DFT results

* gas-phase reaction SbMe3 + H2O → SbMe2(OH) + CH4: transition-state theory on r2SCAN-D4//PBE0-D3(BJ) (remark: not checked against measurements; the barrier from the reactants' complex may be much higher) log10 of the rate per molecule in s⁻¹ under 100 Pa of the co-reactant (200 °C) -14.6, log10 of the rate per molecule in s⁻¹ under 100 Pa of the co-reactant (300 °C) -11.5, log10 of the rate per molecule in s⁻¹ under 100 Pa of the co-reactant (400 °C) -9.4
* near-interface oxygen vacancy in a-HfO2/a-In2O3, 0.3 Å into the amorphous In2O3 from interface 2, total charge 0, reaction: the O vacancy + H2 → 2 H on its cations: HISS (remark: one path at one site in one model; not checked against measurements) energy of the transition state relative to the neutral site alone and H2 in the gas 1.15 eV, energy of the final state relative to the neutral site alone and H2 in the gas -0.01 eV
* CCCC/Mo(321): RPBE//rev-vdW-DF2 (remark: the same calculation in rev-vdW-DF2 missed its lab check) formation energy (against CH4(g) and H2(g)) 5.75 eV
* a shorted capacitor of wurtzite Al0.67Sc0.33N (0001) on Pt(111) and under Al(111), 8 cation planes thick, ordered alloy with zigzag chains of the rarer cation, fcc Pt and fcc Al strained to fit the film, abrupt single-domain model, polarized toward the top interface: r2SCAN+rVV10 (remark: not checked against measurements) out-of-plane electric field in the film (negative if it opposes the polarization) -4.1 MV/cm
* gas-phase reaction SbH2(OSiMe3) → SbH2 + OSiMe3: ωB97M-V//PBE0-D3(BJ) (remark: not checked against measurements) bond dissociation enthalpy at 298 K 331.1 kJ/mol, Gibbs energy of reaction at 298 K and 1 bar 283 kJ/mol, Gibbs energy of reaction at 500 K and 1 bar 248 kJ/mol, Gibbs energy of reaction at 700 K and 1 bar 214 kJ/mol
* amorphous ternary oxide containing indium and gallium in a mole ratio of 1 to 5, Ga atom (bonded to 5 O; 3.59 Å from the defect) at interstitial H (charge +1; as a hydroxyl; nearest metals Ga at 2.3 Å, Ga at 2.6 Å, Ga at 2.6 Å, Ga at 2.7 Å and Ga at 2.9 Å): r²SCAN (remark: such values missed their lab check; a learned potential made the glass) quadrupole coupling C_Q of ⁷¹Ga 17.5 MHz, field-gradient asymmetry η 0.54
* O interstitial in amorphous InGaZnO4 (cooling rate 270 K/ps), at a site where it rests at charge 0 as a peroxide ion, with O bonded to Zn at 2.00 Å, In at 2.07 Å, Ga at 2.30 Å, and O bonded to Ga at 1.95 Å, In at 2.31 Å, In at 2.56 Å, Fermi level at the conduction band minimum, against ½O2: r²SCAN (remark: a learned potential made the glass; not checked against measurements, and a related check on crystals missed; one site in one model) formation energy (charge 0) 0.98 eV
* clean (0001) surface of cobalt, Mo atom (in Cl3MoO; bonded to O and 3 Cl, and to Co of the surface) of the adsorbed product of the step MoOCl4 → MoOCl3* + Cl*, coverage 1.19 per nm²: PBEsol ΔSCF on r2SCAN+rVV10 geometries (remark: its lab check passed, but had no case like this; its calibration, in a metal, may not carry over; the product may have lower forms; about the mean of a spin-split line; less sure for a transition metal in a compound) core-level Mo 3d5/2 binding energy (from the Fermi level, calibrated to one measured line) 228.60 eV
* thermal ALD of Ir on Ir(111) from Ir(acac)3, then AlH3(N(CH3)3), doses: 10 Pa for 2 s then 100 Pa for 10 s, with 5 s purges, acac: acetylacetonate: a mean-field microkinetic model on r2SCAN+rVV10//rev-vdW-DF2 (worse than guessing on published processes) (remark: this model missed its lab check; the model has no sink for the precursor's carbon, so any that stays limits growth; the cycles deposit an excess of the co-reactant's metal, with solid IrAl favoured; the co-reactant alone keeps depositing its own metal) net Ir growth per cycle (400 °C) 0.00 atoms/nm²
* Ni1 O1 Zr3 (No. 63), r2SCAN structure, axes a < c < b: LAK + Boltzmann transport with a constant mean free path (remark: the same calculation in r2SCAN missed its lab check) apparent carrier density from the size of the mean Hall coefficient at 295 K 4.43 ×10²² cm⁻³, Hall mobility at 295 K per nm of mean free path 0.880 cm²/(V s)
* Ga1 Sb1 (No. 216), 90-degree Shockley partial, Burgers vector 1/6⟨112⟩, line along ⟨110⟩, glide plane (111), core structure: glide set, with the double-period reconstruction, dipole array with cores 21 Å apart: r²SCAN (remark: the same calculation in HSE06 missed its lab check) highest filled level above the bulk valence band (over both cores, with a bulk gap of 0.42 eV) 0.07 eV, lowest empty level above the bulk valence band (over both cores, with a bulk gap of 0.42 eV) 0.37 eV
* gas-phase dissociative electron attachment e⁻ + MoCpMe(CO) → MoMe(CO) + Cp⁻: B2GP-PLYP-D3(BJ)//ωB97X-D3(BJ) (remark: not checked against measurements; a ground state's spin is unsure) thermochemical threshold energy at 0 K 2.39 eV
* hydroxylated β-Ga2O3(010) surface (5.8 terminal OH nm⁻², 5.8 bridging OH nm⁻²) after substitution of Cl for 11.6 OH nm⁻², 1.37 nm² cell: HSE06//r2SCAN+rVV10 (remark: a rebuilt layer, which a real surface needn't reach) highest occupied level of the slab's upper half (relative to vacuum) -8.67 eV, lowest unoccupied level of the slab's upper half (relative to vacuum) -4.60 eV
* baddeleyite (ZrO2), point defect Fe_Zr, charge -1, spin 5/2, about C1 symmetry, nucleus: O with 2 Zr at 2.03 to 2.04 Å and 1 Fe at 2.05 Å, 2.05 Å from the atom with the most spin: r2SCAN on HSE06 geometries (remark: in a test radical the isotropic part was over 25% off the all-electron value) isotropic ¹⁷O hyperfine coupling a -12.8 MHz, axial ¹⁷O hyperfine coupling b (A∥ = a + 2b) -3.67 MHz
* GaH2 + Br⁺ + 2e⁻ channel in the electron ionization of gas-phase GaH2Br: r2SCAN-D4//ωB97X-D3(BJ) (remark: not checked against measurements) thermochemical threshold energy at 0 K 15.79 eV
* amorphous SiO2 with 4.1 OH per nm², reaction Ru(chd)(CO)3 → Ru(chd)(CO)2* + CO (Ru(chd)(CO)3 = tricarbonyl(1,3-cyclohexadiene)ruthenium) at a full inhibitor layer of butylphosphonic acid (bound by BuPO3H2 + OH* → PC4H10O3* + H2O; 3.4 per nm²), 1.45 nm² cell: optB88-vdW//r2SCAN+rVV10 (remark: not checked against measurements; from a constrained structure, not a true saddle; one patch of a glass that a learned potential made; the slab has a lower form) transition-state energy (relative to the separated reactants) 3.17 eV, activation barrier (from the adsorbed state) 4.16 eV, shift of the transition-state energy by the inhibitor (inhibited less uninhibited surface, each at its best site) 2.58 eV
* gas-phase reaction SnF4(PMe3) → SnF4 + PMe3: CCSD(T)//PBE0-D3(BJ) (remark: not checked against measurements) bond dissociation enthalpy at 298 K 125.2 kJ/mol
* reaction Ni(CH3N(CH2)CH2CH(CH3)O)* → Ni* + CH3N(CH2)CH2CH(CH3)O* on Ni-terminated δ-Ni2Si(100) (axes b < a < c): harmonic transition-state theory on rev-vdW-DF2 (remark: this method missed its lab check on barriers; the barrier may be too low, as DFT didn't follow the whole path; DFT didn't follow the whole path) log10 of the forward rate constant in s⁻¹ (200 °C) 3.9, log10 of the forward rate constant in s⁻¹ (300 °C) 5.5, log10 of the forward rate constant in s⁻¹ (400 °C) 6.6, log10 of the backward rate constant in s⁻¹ (300 °C, per site at unit coverages) 3.8
* amorphous WO3 with 4.1 OH per nm² (a model of tungsten's native oxide), reaction O-H* + Si(nPr)(OMe)3 → O-Si(nPr)(OMe)2* + MeOH (Si(nPr)(OMe)3 = trimethoxy(propyl)silane), 1.46 nm² cell, gas at 10 Pa: transition-state theory on ωB97M-V//r2SCAN+rVV10 (remark: r2SCAN+rVV10 missed its lab check on sticking probabilities; a higher saddle may lie on the way; an upper limit; no saddle was found; one patch of a glass that a learned potential made) log10 of the net rate per site in s⁻¹, ignoring competing reactions (150 °C) 4.3, log10 of the net rate per site in s⁻¹, ignoring competing reactions (250 °C) 4.3, log10 of the net rate per site in s⁻¹, ignoring competing reactions (350 °C) 4.2, log10 of the net rate per site in s⁻¹, ignoring competing reactions (450 °C) 4.2
* tetragonal (P42/nmc) ZrO2 doped with 3.12 at.% Ge (cation basis), stress-free, one quasi-random Zr31GeO64 cell: PBEsol (remark: the same calculation in r2SCAN+rVV10 missed its lab check) energy relative to the polar Pca21 phase 0.2 meV per formula unit
* Ga2 Mg1 (No. 55), r2SCAN structure, axes c < a < b: HSE06 ballistic conductance per area (across the (111) plane) 0.510 ×10¹⁵ S/m²
* polar orthorhombic (space group No. 29) ZrO2 co-substituted with Al (6.25% of cation sites) and Si (3.12% of cation sites) plus compensating O-site vacancies (1.56% of O sites), stress-free, one quasi-random Zr29Al2SiO63 cell: r2SCAN+rVV10 (remark: the polar phase is strongly distorted) effective coordination number of O 3.1, mean bond length of O 2.093 Å
* isolated neutral C–Bi atom pair, lowest electronic state found, spin-unrestricted: scalar-relativistic r2SCAN expectation value of S² (1.1 Å apart) 0.76, expectation value of S² (1.2 Å apart) 0.76, expectation value of S² (1.3 Å apart) 0.76, expectation value of S² (1.4 Å apart) 0.76, expectation value of S² (1.5 Å apart) 0.77, expectation value of S² (1.6 Å apart) 0.78
* 4H-SiC, B_i migration, path: the lowest for long-range travel within one plane, charge +1: PBEsol (remark: not checked against measurements) lowest principal value of the saddle's elastic dipole less the ground state's orientation average (positive if it expands the crystal) 4.7 eV, middle principal value of the saddle's elastic dipole less the ground state's orientation average (positive if it expands the crystal) 10.2 eV, highest principal value of the saddle's elastic dipole less the ground state's orientation average (positive if it expands the crystal) 21.5 eV